Computed values

As measured, unstrained InGaO3 (β-Ga2O3 type, C2/m) has a band gap of 3.3 eV (approximate). Calculations on InGaO3 (R-3c) (lattice parameters set to InAlO3 values) with DFT (PBEsol) yield a calculated lowest direct band-gap energy E_dir of 2.058 eV.

Calculations on TaNb3N4 (R-3m) (under 4 GPa) with revTPSS yield a V/N of 10.6 Å^3/atom.